Nb6 Pb1 Sn1 (space group No. 200), In_Sn, on 1 of 4 sublattice sites | PBEsol (remark: doubtful) | N(E) within ~0.4 eV of EF: 1.075 states/eV per atom
half-Heusler TaCoSb, neutral V_Ta, 24-atom supercell | r2SCAN (remark: doubtful) | N(E) within ~0.4 eV of EF: 0.518 states/eV per atom
Cu2 Zn1 Zr3 (space group No. 227) | PBEsol | N(E) within ~0.4 eV of EF: 1.003 states/eV per atom
Al1 Hf2 Zr1 (space group No. 25) | revTPSS | N(E) within ~0.4 eV of EF: 0.931 states/eV per atom
Zr₂CSn MAX phase (space group No. 194), Cl_C, on 1 of 8 sublattice sites | PBEsol | N(E) within ~0.4 eV of EF: 0.382 states/eV per atom
InAlPSb (space group P3m1) | r2SCAN | N(E) within ~0.4 eV of EF: 0.061 states/eV per atom
Nb1 S8 W3 (space group No. 25) | r²SCAN+D3(BJ)-ATM+SOC | N(E) within ~0.4 eV of EF: 0.210 states/eV per atom
ordered Ta₀.₅Nb₀.₅Mo₀.₅W₀.₅Se₄ (space group No. 25) | rev-vdW-DF2 | N(E) within ~0.4 eV of EF: 0.381 states/eV per atom | enthalpy of mixing ΔH_mix from the Pmm2 end members TaNbW₂Se₈ and TaNbMo₂Se₈: -0.984 meV per atom
ThSb2 (space group Cmme), under +1.5% of biaxial strain in the (110) plane | r²SCAN+rVV10 | N(E) within ~0.4 eV of EF: 0.401 states/eV per atom
Al2 I1 La2 (space group No. 194), neutral V_I, 30-atom supercell | PBE | N(E) within ~0.4 eV of EF: 0.550 states/eV per atom
C1 Si3 (space group No. 115), Al_Si (next to 4 Si), on 1 of 24 sublattice sites | vdW-DF-cx | N(E) within ~0.4 eV of EF: 0.225 states/eV per atom
tetrataenite (NiFe), Mn_Fe, on 1 of 16 sublattice sites | PBEsol | N(E) within ~0.4 eV of EF: 0.862 states/eV per atom | spin polarization near the Fermi level: -15.72 % | net spin magnetization integrated over the cell: 49.84 Bohr magnetons | maximum atom-resolved spin moment: 2.581 Bohr magnetons
C2 Hf3 N5 Zr4 (space group No. 107), O_N (next to 1 Hf and 5 Zr), 10% O doping | PBEsol | N(E) within ~0.4 eV of EF: 0.284 states/eV per atom
CSi5 (space group C2/m) | GFN1-xTB (tight binding) | N(E) within ~0.4 eV of EF: 0.140 states/eV per atom | GH: 54.71 GPa | Young's modulus (Voigt–Reuss–Hill average): 141.3 GPa | VRH Poisson's ratio: 0.291 | HV (empirical estimate): 8.261 GPa | vL (polycrystal): 8.825 km/s
rock-salt nickel oxide, Al_Ni, 12.5% Al doping | PBEsol (remark: not the ground state) | N(E) within ~0.4 eV of EF: 1.024 states/eV per atom
HfZr2Ti2N5 (space group R3m), S substituting for N (next to 3 Hf and 3 Ti), 20% S | r²SCAN+rVV10 | N(E) within ~0.4 eV of EF: 0.437 states/eV per atom
LuGa3 (space group Pm-3m), neutral Lu-on-Ga antisite, 32-atom cell | LDA | N(E) within ~0.4 eV of EF: 0.373 states/eV per atom
Nb1 W3 (space group No. 123), neutral V_W (next to 8 W), 32-atom supercell | PBEsol | N(E) within ~0.4 eV of EF: 0.572 states/eV per atom
ZrTiNbN3 (space group I4mm), Mn substituting for Ti, 1 in 5 | PBE (remark: doubtful) | N(E) within ~0.4 eV of EF: 0.434 states/eV per atom
Al4 Cu1 (space group No. 71), neutral V_Cu, 35-atom supercell | r2SCAN | N(E) within ~0.4 eV of EF: 0.390 states/eV per atom
Pt4Ni3 (space group Cm) | PBE | N(E) within ~0.4 eV of EF: 1.430 states/eV per atom | spin polarization near the Fermi level: -39.69 % | maximum atom-resolved spin moment: 0.747 Bohr magnetons
C1 Hf2 N1 (space group No. 6), vanadium-for-Hf substitution (site 1 of 6), 8.33% V doping | PBE | N(E) within ~0.4 eV of EF: 0.281 states/eV per atom
TiVO4 (space group I-4m2) | PBEsol | N(E) within ~0.4 eV of EF: 0.452 states/eV per atom | spin polarization near the Fermi level: 88.95 % | maximum atom-resolved spin moment: 0.775 Bohr magnetons
K1 Ni2 Se2 (space group No. 139), Na_K, on 1 of 5 sublattice sites | PBEsol | N(E) within ~0.4 eV of EF: 1.027 states/eV per atom
Ir1 O8 Ru1 V2 (space group No. 10) | BLYP | N(E) within ~0.4 eV of EF: 0.603 states/eV per atom | spin polarization near the Fermi level: 3.51 %
Mn3 Sb2 Ta3 (space group No. 25) | vdW-DF | N(E) within ~0.4 eV of EF: 0.765 states/eV per atom | spin polarization near the Fermi level: 14.67 % | maximum atom-resolved spin moment: 2.396 Bohr magnetons
Cu (space group Fm-3m) | vdW-DF-cx | N(E) within ~0.4 eV of EF: 0.290 states/eV per atom
Bi1 O3 Ru1 (space group No. 161) | PBE (remark: doubtful) | N(E) within ~0.4 eV of EF: 0.575 states/eV per atom
Ag1 I4 Sb1 (space group No. 156), Zn_Sb, on 1 of 4 sublattice sites | PBEsol+D3(BJ) (remark: doubtful: the average over energy may be far from the value at the Fermi level itself, and can even change the other way) | N(E) within ~0.4 eV of EF: 0.466 states/eV per atom
Al1 Cu1 In1 O4 (space group No. 160) | BLYP | N(E) within ~0.4 eV of EF: 0.307 states/eV per atom | spin polarization near the Fermi level: -63.75 % | maximum atom-resolved spin moment: 0.592 Bohr magnetons
cubic palladium diselenide, Cu_Pd, on 1 of 8 sublattice sites | PBE | N(E) within ~0.4 eV of EF: 0.571 states/eV per atom
Al9 Ba1 Fe2 (space group No. 191), Mn_Fe, on 1 of 4 sublattice sites | PBEsol | N(E) within ~0.4 eV of EF: 0.588 states/eV per atom | spin polarization near the Fermi level: -13.30 % | net spin magnetization integrated over the cell: 1.728 Bohr magnetons | maximum atom-resolved spin moment: 1.080 Bohr magnetons